Calculated properties

formula  space group  system  method  remark  result  experiment
monoclinic Lu12Sb3AsO28  No. 12  -  r²SCANh  -  formation energy -3.20 eV per atom  -
zinc-blende PbTe  F-43m  -  HSEsol  -  calculated E_g (direct) 1.54 eV; ρ 5.95 g/cc  PbTe (Fm-3m): density = 8.16 g/cm³ (300 K); PbTe (rocksalt, Fm-3m): smallest direct gap = 0.32 eV (300 K, direct)
monoclinic AuZn15O12S4  No. 8  -  r2SCAN  the magnetic order is undecided  net magnetic moment μ 0.03 μB per atom  -
alpha-Nb2C  No. 62  (102)-oriented surface  r²SCAN+rVV10  -  surface formation energy 3.45 J/m2  -
orthorhombic GaLa3Se6  No. 36  -  r2SCAN  -  net magnetic moment μ 0.00 μB per atom  -
orthorhombic InBiS  No. 62  (100)-oriented surface  HSE06, as a correction to r²SCAN+rVV10  -  ionisation potential at the HSE06 level 5.98 eV; E_vac − E_C (HSE06) 4.96 eV  -
orthorhombic FeMnZr  No. 63  -  r2SCAN  -  surface energy for the energetically favored orientation and termination 1.73 J/m2; electron work function for the energetically most favorable surface orientation and termination 3.66 eV  -
cubic AlVFe2  No. 225  (100)-oriented surface, spin polarization neglected  r²SCAN+rVV10  may be polar  surface formation energy 4.17 J/m2  -
rhombohedral MgSO3  No. 148  -  HSE06  -  calculated bandgap energy 6.44 eV  -
orthorhombic V3Ta2Si3  No. 72  -  r2SCAN  -  compression modulus 214 GPa  -
Ca3Ga3N5  P-1  -  PBEsol  -  compression modulus 105 GPa  -
monoclinic In3Au4Li2  No. 12  (100)-oriented surface  r2SCAN  -  E_vac − E_F 3.87 eV  -
hexagonal Nd5Si3N  No. 193  -  r2SCAN  -  formation energy -0.91 eV per atom  -
tetragonal Cu2SrO4  No. 128  -  r2SCAN  -  ρ 4.73 g/cc; energy above the convex hull of competing phases 88 meV atom⁻¹; energy of cohesion 4.37 eV per atom  -
tetragonal Sn8HgBe7Sb16  No. 82  -  HSEsol  -  calculated bandgap energy 0.48 eV  -
monoclinic Ta3GaO9  No. 15  -  HSE06  -  calculated bandgap energy 5.49 eV  -
monoclinic RuW3Ta6  No. 11  (10-2)-oriented surface  r2SCAN  -  r²SCAN adsorption energy E_ads of molecularly adsorbed H2O -0.87 eV  -
tetragonal zircon VBiO4  No. 141  -  r2SCAN  -  compression modulus 125 GPa  VBiO4 (C2/c): bulk modulus = 150 GPa
triclinic Pt2Ni13  No. 2  He_i center  r2SCAN  -  binding energy E_b of one inserted He atom -1.86 eV; effective volume of one added helium atom 4.4 Å^3; change in the cell's net magnetic moment due to a single helium interstitial 0.05 μB  -
orthorhombic In2AuEu  No. 63  -  r2SCAN  -  shear modulus 31 GPa; Young's modulus (Y) 80 GPa  -
rhombohedral DyKTe2  No. 166  -  r2SCAN  -  formation energy -1.67 eV per atom  -
8-MnP4  C2/c  -  r2SCAN  -  calculated bandgap energy 0.73 eV  band gap = 0.28 eV (monoclinic 8-layer (8L), single crystal, thermal gap, twice the resistivity activation energy, resistivity vs temperature)
orthorhombic Hf2ScN2  No. 71  -  r2SCAN  -  ρ 10.17 g/cc; energy above the convex hull of competing phases 128 meV atom⁻¹; energy of cohesion 6.86 eV per atom; density of states at the Fermi level 0.46 per eV per atom  -
hexagonal Hf5Ge3  No. 193  -  PBEsol  -  Wulff-shape surface energy Σγ_hkl A_hkl/ΣA_hkl 2.037 J/m2; fraction of the Wulff shape covered by the predominant {hkl} family 33 %; Wulff shape flatness 1.1; elongation of the crystal's equilibrium form 1; degree of sphericity of the equilibrium crystal habit 0.96; ΔE_f (5 nm particle) -0.454 eV per atom  -
tetragonal Al4Ti2Hf  No. 139  -  r2SCAN  -  atomic volume 16.9 Å^3/atom  -
MgPtIn  Pnma  (210) surface  r²SCAN+rVV10  perhaps lowered by a distortion  surface formation energy 1.11 J/m2  -
tetragonal In2AgNaSe4  No. 82  -  the study of doping limits (r²SCAN, against HSE06's band edges)  -  E_C − E_F at the n-type doping limit -0.05 eV; p-type doping limit relative to the valence band maximum 0.32 eV  -
K3Ta(O2)4  I-42m  -  r²SCAN+rVV10  -  {001} Wulff area fraction 7.9 %  -
orthorhombic Zn2BaO3  No. 71  Li_i center  the study of a defect (r²SCAN, against HSE06's band edges)  -  defect formation energy E_f (E_F at midgap, most favorable chemical potentials) 1.10 eV; midgap interstitial formation energy E_form relative to the elemental phase -0.30 eV  -
monoclinic Pt2Y5  No. 15  (11-1)-oriented surface  r2SCAN  -  surface formation energy 1.13 J/m2  -
pyrite-type MgTe2  No. 205  -  a fit to the RPA's screening (on r²SCAN's bands)  -  range-separation parameter of the model dielectric function 1.17 Å⁻¹  -
orthorhombic AlAsO4  No. 60  -  r2SCAN  -  net magnetic moment μ 0.00 μB per atom  -